## AB-type Rh-on-Rh(111) thermal ALD (A = Rh(acac)3, B = B₂H₆), doses: 10 Pa for 2 s then 100 Pa for 10 s, with 5 s purges, acac: acetylacetonate
a mean-field microkinetic model on rev-vdW-DF2 (worse than guessing on published processes) results
remark: this model missed its lab check; the model has no sink for the precursor's carbon, so any that stays limits growth; saturation is unsure, as dense layers rebuild the surface; no growth of Rh, with solid B13C2 favoured; that may be false, as this functional puts deposition too far uphill
net Rh growth per cycle at 100 °C: 0.00 atoms/nm²